Simulation summary

Ga$_3$Se$_2$S (space group P3m1, trigonal), (0001) in-plane biaxial strain of +0.75% by HSE06+D3 (remark: doubtful: the cell may not be fully relaxed) → theoretical lowest direct bandgap 1.709 eV, direction-averaged hole mass m$_h$ (harmonic mean) 0.385 m₀, elastic strain energy 1.373 meV/atom, half-trace of the in-plane stress tensor (compression negative) 0.811 GPa
HfSiO$_4$ (space group Cmmm, orthorhombic) by DFT-LDA → theoretical lowest direct bandgap 1.746 eV
Cd$_4$Sn$_2$Se$_3$Te$_3$ (space group Cm, monoclinic) by CAM-B3LYP → theoretical lowest direct bandgap 3.752 eV
AuCl$_3$ (space group P2$_1$/c, monoclinic), at 8 gigapascals by GW (G0W0@r2SCAN) → theoretical lowest direct bandgap 2.619 eV
LiCN (space group Pnma, orthorhombic), +3.6% [001]/[010] shear strain by HSE → theoretical lowest direct bandgap 7.398 eV, elastic strain energy 0.247 meV/atom, shear stress 0.130 GPa
LaY$_3$Ge$_2$Mo$_2$O$_{16}$ (space group C2, monoclinic) by HSE → theoretical lowest direct bandgap 3.736 eV
tetragonal scheelite VBiO$_4$ by HSE → theoretical lowest direct bandgap 3.493 eV, direction-averaged hole mass m$_h$ (harmonic mean) 1.102 m₀
InAgSiSe$_4$ (space group I$\bar{4}$, tetragonal) by MS2 → theoretical lowest direct bandgap 1.728 eV